Computed values

DFT-LDA predicts that ordered W₀.₈Mo₀.₂ in I4/m, no. 87 has a density of states within about 0.4 eV of the Fermi level of 0.551 states/eV per atom.